Calculated properties

With hybrid DFT (HSE06), we obtain for a nanosheet of AlB₂N₃ in #193 (1L) a VBM depth below vacuum of 6.2 eV.
Calculations on the Rb₄KF₅(100) surface in #139 (d_slab = 5.9 Å) with DFT (r2SCAN) yield a VBM depth below vacuum of 5.5 eV.
With DFT (PBEsol), we obtain for a nanosheet of HfSn₂S₂Se₄ a VBM depth below vacuum of 5.8 eV.
With DFT (r2SCAN), we obtain for the (010) surface of RbCo3O6 in C2/m (4.2 Å film) a VBM depth below vacuum of 5.7 eV.
With hybrid DFT (HSE06), we obtain for a neutral Se vacancy (site 2 of 3) in a sheet of Hf2Pt2S3Se5 (36-atom cell) (remark: doubtful) a VBM depth below vacuum of 6.0 eV.
With HISS, we obtain for the Rb₂CuAuCl₂Br₄(100) surface in #139 (d_slab = 14.8 Å) a VBM depth below vacuum of 6.9 eV.
With rev-vdW-DF2, we obtain for a sheet of InSiS3 in C2/m (1 layer) a VBM depth below vacuum of 6.1 eV.
Calculations on the neutral V_Sn defect (site 1 of 4) in a sheet of MgSn₄ZnO₆ (36 atoms/cell) with r2SCAN+D3(BJ) (remark: doubtful) yield a VBM depth below vacuum of 5.3 eV.
Calculations on the triuranium octaoxide(100) surface in #65 (d_slab = 6.9 Å) with DFT (r2SCAN) yield a VBM depth below vacuum of 5.6 eV.
Calculations on the delafossite ScAgO₂(11-20) surface (d_slab = 8.0 Å) with MGGAC yield a VBM depth below vacuum of 4.9 eV.
With PBEsol+D3, we obtain for the Cs₂GeBr₆(110) surface in #225 (d_slab = 7.5 Å) a VBM depth below vacuum of 6.2 eV.
With DFT (r2SCAN), we obtain for the InGa₄N₂As₃(11-20) surface in #160 (d_slab = 3.7 Å) a VBM depth below vacuum of 5.7 eV.
Calculations on the TiGeN₂O(010) surface in #9 (d_slab = 12.0 Å) with AM05 yield a VBM depth below vacuum of 5.0 eV.
With hybrid DFT (HSE06), we obtain for the Cs₂GeCl₄Br₂(100) surface in #139 (d_slab = 11.1 Å) a VBM depth below vacuum of 7.4 eV.
With HSEsol, we obtain for a nanosheet of platinum diselenide in #166 (2-layer stack) (remark: doubtful: this k-mesh is coarse for a metal) a VBM depth below vacuum of 5.8 eV.
Calculations on the (010) surface of Be2CdSe3 in Fdd2 (17.4 Å film) with HSEsol yield a VBM depth below vacuum of 6.3 eV.
Calculations on the Ba₂Zn₂PAsO(010) surface in #8 (d_slab = 6.1 Å) with DFT (r2SCAN) yield a VBM depth below vacuum of 3.8 eV.
Calculations on the Sr₄CaS₅(100) surface in #139 (d_slab = 6.3 Å) with DFT (PBEsol) yield a VBM depth below vacuum of 3.8 eV.
Calculations on the (100) surface of Ba4AsBr5 in Immm (9.7 Å film) with DFT (r2SCAN) yield a VBM depth below vacuum of 3.2 eV.
With DFT (PBEsol), we obtain for the (010) surface of In5AsSb4 in Cm (9.1 Å film) a VBM depth below vacuum of 4.6 eV.
With DFT (r2SCAN), we obtain for the (10-10) surface of AuAlS2 in R-3m (10.2 Å film) a VBM depth below vacuum of 5.9 eV.
With DFT (PBEsol), we obtain for a (010)-oriented slab of chromium(III) oxide (t ≈ 8 Å, outermost Cr atoms replaced with Al) a VBM depth below vacuum of 4.3 eV.
With hybrid DFT (HSE06), we obtain for the Pb₄SnSeTe₄(110) surface in #107 (d_slab = 9.5 Å) a VBM depth below vacuum of 4.6 eV.
Calculations on the CsNaPH(11-20) surface in #156 (d_slab = 5.1 Å) with DFT (r2SCAN) yield a VBM depth below vacuum of 1.9 eV.
Calculations on a sheet of InSeF in C2/m (1 layer) with rev-vdW-DF2 yield a VBM depth below vacuum of 6.4 eV.
With hybrid DFT (HSE06), we obtain for the HgZn₂S₃(110) surface in #4 (d_slab = 3.8 Å) a VBM depth below vacuum of 6.6 eV.
With DFT (PBEsol), we obtain for the Ag₅F₃Br₂(100) surface in #12 (d_slab = 5.1 Å) a VBM depth below vacuum of 6.0 eV.
Calculations on the lithium cadmium borate(001) surface in #2 (d_slab = 11.0 Å) with rVV10 yield a VBM depth below vacuum of 6.1 eV.
Calculations on the Tl₂SeI₄(101) surface in #139 (d_slab = 5.9 Å) with TASK yield a VBM depth below vacuum of 5.6 eV.
With hybrid DFT (HSE06), we obtain for the (110) surface of In6P2As3Sb in P2/m (3.4 Å film) (remark: doubtful: this k-mesh is coarse for a metal) a VBM depth below vacuum of 4.7 eV.
With HSE06+D3(BJ), we obtain for a nanosheet of ZrPt₂Se₄Te₂ in #8 (1L) (remark: doubtful) a VBM depth below vacuum of 5.0 eV.
With TASK, we obtain for a sheet of HfSnS4 in Pmc21 (3 layers) a VBM depth below vacuum of 7.1 eV.